According to r²SCAN, BaCu2Se2 (Pnma) has a closest Cu–Se contact distance of 2.45 Å and a closest Ba–Se contact distance of 3.20 Å.
According to r²SCAN, ZnInON (Pmc21) has a highest lattice vibrational frequency of 678 cm⁻¹, a maximum ω_LO(Γ) of 668 cm⁻¹, an average phonon wavenumber of 315 cm⁻¹, a T_D derived from the average phonon frequency of 605 K, a maximum phonon gap width Δω_max of 15 cm⁻¹ and a vibrational zero-point energy of 58.7 meV atom⁻¹.